First-principles data

r2SCAN meta-GGA predicts that Co2Pt in C2/m has a saturation magnetization of 1.35 T and a spin polarisation at the Fermi level of -69 %.
r2SCAN meta-GGA predicts that Fe2Co3Al in Cmmm has a saturation magnetization of 1.70 T and a spin polarisation at the Fermi level of 97 %.
r²SCAN+U predicts that Rb4NiF6 in R-3c, #167 has a saturation magnetization of 0.11 T.
r²SCAN+U gives CrSn2V3(PO4)6 in P1, #1 a saturation magnetization of 0.18 T.
r2SCAN meta-GGA gives Y2ScFe9 in R-3m, #166 a saturation magnetization of 1.23 T and a spin polarisation at the Fermi level of -45 %.
r2SCAN meta-GGA gives PbCuPuS3 in P21/m, #11 a saturation magnetization of 0.43 T.
r2SCAN meta-GGA gives CoPt4Be in P4/mmm, #123 a saturation magnetization of 0.41 T and a spin polarisation at the Fermi level of -41 %.
r²SCAN+U gives NaLiPuBr6 in P-31c a saturation magnetization of 0.17 T.
r2SCAN meta-GGA gives CoFeRh4S8 in F-43m, #216 a saturation magnetization of 0.049 T.
r2SCAN meta-GGA predicts that Ni2PtCu in I-4m2 has a saturation magnetization of 0.44 T and a spin polarisation at the Fermi level of -59 %.
r2SCAN meta-GGA gives Ac2UNpO8 in P-1, #2 a saturation magnetization of 0.19 T.
r²SCAN+U gives K2NaPuCl6 in P21/c, #14 a saturation magnetization of 0.20 T.
r2SCAN meta-GGA predicts that Y3Co8Al in R3m, #160 has a saturation magnetization of 0.70 T and a spin polarisation at the Fermi level of -42 %.
r²SCAN+rVV10 gives IrF4 in Cmce a saturation magnetization of 0.19 T.
r2SCAN meta-GGA gives Ni15Al4Ge in P4/mmm, #123 a saturation magnetization of 0.21 T and a spin polarisation at the Fermi level of -64 %.
r²SCAN+rVV10 gives KUS2 in R-3m, #166 a saturation magnetization of 0.33 T and a spin polarisation at the Fermi level of 100 %.
r²SCAN+U predicts that spinel Co2SiO4 has a saturation magnetization of 1.03 T.
r²SCAN+U predicts that CdMn2TiO6 in R3, #146 has a saturation magnetization of 0.85 T.
r2SCAN meta-GGA gives CoPd2Cu in R-3m, #166 a saturation magnetization of 0.54 T and a spin polarisation at the Fermi level of -67 %.
r2SCAN meta-GGA gives NbCo8 in I4/mmm, #139 a saturation magnetization of 1.37 T and a spin polarisation at the Fermi level of -56 %.
r²SCAN+U predicts that Sr2NiRuO6 in P4/mnc, #128 has a saturation magnetization of 0.39 T and a spin polarisation at the Fermi level of 100 %.
r2SCAN meta-GGA gives K2Li2SrF7 in C2/m a saturation magnetization of 0.074 T.
r²SCAN+U gives Sr3V(BO3)3 in R-3, #148 a saturation magnetization of 0.12 T.
r2SCAN meta-GGA gives Sc2Ru5ZnSi2 in P4/mbm, #127 a saturation magnetization of 0.11 T and a spin polarisation at the Fermi level of -39 %.